PBE gives TaScSrBaO6 (F-43m) (remark: doubtful: the cell and its end members may not have kept one structure) an alloy formation enthalpy from the Fm-3m parent compounds Ba2ScTaO6 and Sr2ScTaO6 of 4.253 meV per atom.